Formula; Symmetry; Method; Result
BaIrSnGe2; I4mm; DFT (r2SCAN); "number of electrons in occupied 5p states per Sn atom 2.8; occupied Sn 5p band center relative to the Fermi level -3.03 eV; number of electrons in occupied 4s states per Ge atom 1.6; occupied Ge 4s band center relative to the Fermi level -8.35 eV; number of electrons in occupied 4p states per Ge atom 2.8; occupied Ge 4p band center relative to the Fermi level -3.05 eV"
dipotassium hexafluorotitanate; Fm3̄m, #225; DFT (r2SCAN); "number of electrons in occupied 3p states per K atom 6.0; VBM-referenced center of mass of the occupied K 3p partial DOS -9.14 eV; number of electrons in occupied 3d states per Ti atom 1.8; VBM-referenced center of mass of the occupied Ti 3d partial DOS -2.31 eV; number of electrons in occupied 2p states per F atom 5.6; VBM-referenced center of mass of the occupied F 2p partial DOS -1.14 eV"
AgB₂Br₈Tl; R3̄, #148; r2SCAN+rVV10; "number of electrons in occupied 4p states per Br atom 5.2; VBM-referenced center of mass of the occupied Br 4p partial DOS -2.15 eV"
Cl₄CuPt; C2/c, #15; r2SCAN+U+rVV10; "number of electrons in occupied 3d states per Cu atom 9.4; VBM-referenced center of mass of the occupied Cu 3d partial DOS -4.10 eV; number of electrons in occupied 5d states per Pt atom 8.6; VBM-referenced center of mass of the occupied Pt 5d partial DOS -1.78 eV; number of electrons in occupied 3p states per Cl atom 5.4; VBM-referenced center of mass of the occupied Cl 3p partial DOS -3.40 eV"
Bi2CuS3; P-1; r2SCAN+rVV10; "number of electrons in occupied 6s states per Bi atom 1.9; VBM-referenced center of mass of the occupied Bi 6s partial DOS -10.85 eV; number of electrons in occupied 6p states per Bi atom 2.4; number of electrons in occupied 3d states per Cu atom 9.7; VBM-referenced center of mass of the occupied Cu 3d partial DOS -2.53 eV; number of electrons in occupied 3p states per S atom 4.7"
C₁₅H₁₈ClNO₂; P1̄, #2; r2SCAN+rVV10; "number of electrons in occupied 2p states per C atom 2.8; VBM-referenced center of mass of the occupied C 2p partial DOS -4.91 eV; number of electrons in occupied 1s states per H atom 0.7; VBM-referenced center of mass of the occupied H 1s partial DOS -5.34 eV; number of electrons in occupied 2p states per O atom 4.6; VBM-referenced center of mass of the occupied O 2p partial DOS -3.45 eV"
AuGa₂MnRh₄; P4/mmm, #123; DFT (r2SCAN); "number of electrons in occupied 3d states per Mn atom 5.5; occupied Mn 3d band center relative to the Fermi level -2.64 eV; number of electrons in occupied 4d states per Rh atom 8.4; occupied Rh 4d band center relative to the Fermi level -2.37 eV; number of electrons in occupied 5d states per Au atom 9.6; occupied Au 5d band center relative to the Fermi level -4.74 eV"
Ni₄Zn₃Zr; Pmma, #51; DFT (r2SCAN); "number of electrons in occupied 4d states per Zr atom 3.5; occupied Zr 4d band center relative to the Fermi level -2.84 eV; number of electrons in occupied 3d states per Ni atom 9.0; occupied Ni 3d band center relative to the Fermi level -1.98 eV; number of electrons in occupied 3d states per Zn atom 10; occupied Zn 3d band center relative to the Fermi level -7.44 eV"
Ga₈PdSc₂; P4/mmm, #123; DFT (r2SCAN); "number of electrons in occupied 4p states per Ga atom 2.1; occupied Ga 4p band center relative to the Fermi level -3.96 eV"
B₂HfRh₅Sc₂; P4/mbm, #127; DFT (r2SCAN); "number of electrons in occupied 3d states per Sc atom 1.7; occupied Sc 3d band center relative to the Fermi level -2.81 eV; number of electrons in occupied 5d states per Hf atom 2.9; occupied Hf 5d band center relative to the Fermi level -3.16 eV; number of electrons in occupied 4d states per Rh atom 8.2; occupied Rh 4d band center relative to the Fermi level -3.40 eV"
BaF₁₂Rh₂; P1̄, #2; r2SCAN+rVV10; "number of electrons in occupied 5p states per Ba atom 6.0; VBM-referenced center of mass of the occupied Ba 5p partial DOS -10.12 eV; number of electrons in occupied 4d states per Rh atom 6.3; VBM-referenced center of mass of the occupied Rh 4d partial DOS -4.67 eV; number of electrons in occupied 2p states per F atom 5.5; VBM-referenced center of mass of the occupied F 2p partial DOS -3.43 eV"
Ba₃N₇P₃; P2/c, #13; DFT (r2SCAN); "number of electrons in occupied 5p states per Ba atom 5.9; VBM-referenced center of mass of the occupied Ba 5p partial DOS -11.98 eV; number of electrons in occupied 3p states per P atom 1.4; VBM-referenced center of mass of the occupied P 3p partial DOS -6.43 eV; number of electrons in occupied 2p states per N atom 4.5; VBM-referenced center of mass of the occupied N 2p partial DOS -2.87 eV"
BrCuI₃In; P1, #1; r2SCAN+rVV10; "number of electrons in occupied 3d states per Cu atom 9.8; VBM-referenced center of mass of the occupied Cu 3d partial DOS -0.90 eV; number of electrons in occupied 5s states per In atom 1.1; VBM-referenced center of mass of the occupied In 5s partial DOS -6.64 eV; number of electrons in occupied 5p states per In atom 1.6; number of electrons in occupied 5p states per I atom 5.2"
Ge₃Sr₃Zn₂; Cmcm, #63; DFT (r2SCAN); "number of electrons in occupied 3d states per Zn atom 10; occupied Zn 3d band center relative to the Fermi level -7.86 eV; number of electrons in occupied 4s states per Ge atom 1.7; occupied Ge 4s band center relative to the Fermi level -8.64 eV; number of electrons in occupied 4p states per Ge atom 3.9; occupied Ge 4p band center relative to the Fermi level -2.49 eV"
AgGa₄La₂Pt₃; P4̄m2, #115; DFT (r2SCAN); "number of electrons in occupied 4d states per Ag atom 9.7; occupied Ag 4d band center relative to the Fermi level -5.36 eV; number of electrons in occupied 4s states per Ga atom 1.2; occupied Ga 4s band center relative to the Fermi level -6.63 eV; number of electrons in occupied 4p states per Ga atom 2.2; occupied Ga 4p band center relative to the Fermi level -2.98 eV"
Ag₆Cl₁₂Ni; R3̄, #148; r2SCAN+U+rVV10; "number of electrons in occupied 4d states per Ag atom 9.6; occupied Ag 4d band center relative to the Fermi level -2.94 eV; number of electrons in occupied 3d states per Ni atom 8.3; occupied Ni 3d band center relative to the Fermi level -3.52 eV; number of electrons in occupied 3p states per Cl atom 5.5; occupied Cl 3p band center relative to the Fermi level -2.74 eV"
Ba₆Br₃N₂Rh; C2/m, #12; r2SCAN+rVV10; "number of electrons in occupied 5p states per Ba atom 6.0; VBM-referenced center of mass of the occupied Ba 5p partial DOS -12.65 eV; number of electrons in occupied 4d states per Rh atom 9.1; VBM-referenced center of mass of the occupied Rh 4d partial DOS -0.82 eV; number of electrons in occupied 2p states per N atom 4.7; VBM-referenced center of mass of the occupied N 2p partial DOS -0.47 eV"
AuSc₃; Immm, #71; DFT (r2SCAN); "number of electrons in occupied 3d states per Sc atom 1.9; occupied Sc 3d band center relative to the Fermi level -1.20 eV; number of electrons in occupied 5d states per Au atom 9.5; occupied Au 5d band center relative to the Fermi level -5.27 eV"
BiCl₆La; C2/m, #12; r2SCAN+rVV10; "number of electrons in occupied 3p states per Cl atom 5.4; VBM-referenced center of mass of the occupied Cl 3p partial DOS -1.48 eV"
BaGaN; Cm, #8; DFT (r2SCAN); "number of electrons in occupied 5p states per Ba atom 6.0; occupied Ba 5p band center relative to the Fermi level -13.92 eV; number of electrons in occupied 4s states per Ga atom 1.1; occupied Ga 4s band center relative to the Fermi level -6.37 eV; number of electrons in occupied 4p states per Ga atom 2.5; occupied Ga 4p band center relative to the Fermi level -1.97 eV"
In₉Ni₄Y₁₁; Cmmm, #65; DFT (r2SCAN); "number of electrons in occupied 4d states per Y atom 2.1; occupied Y 4d band center relative to the Fermi level -2.02 eV; number of electrons in occupied 3d states per Ni atom 8.9; occupied Ni 3d band center relative to the Fermi level -1.91 eV; number of electrons in occupied 5s states per In atom 1.1; occupied In 5s band center relative to the Fermi level -5.92 eV"
Fr4Tl5As; I4; DFT (r2SCAN); "number of electrons in occupied 6s states per Tl atom 1.6; VBM-referenced center of mass of the occupied Tl 6s partial DOS -5.67 eV; number of electrons in occupied 6p states per Tl atom 1.9; VBM-referenced center of mass of the occupied Tl 6p partial DOS -1.75 eV; number of electrons in occupied 4s states per As atom 1.7; VBM-referenced center of mass of the occupied As 4s partial DOS -10.11 eV"
InNbTeO5(TeO3); Pca21; DFT (r2SCAN); "number of electrons in occupied 5s states per Te atom 1.4; VBM-referenced center of mass of the occupied Te 5s partial DOS -8.46 eV; number of electrons in occupied 5p states per Te atom 1.8; VBM-referenced center of mass of the occupied Te 5p partial DOS -4.63 eV; number of electrons in occupied 2p states per O atom 4.9; VBM-referenced center of mass of the occupied O 2p partial DOS -2.95 eV"
Ca₂Si₅Sr₂Zn₃; P6̄m2, #187; DFT (r2SCAN); "number of electrons in occupied 3d states per Zn atom 10; occupied Zn 3d band center relative to the Fermi level -7.68 eV; number of electrons in occupied 3p states per Si atom 3.9; occupied Si 3p band center relative to the Fermi level -2.60 eV"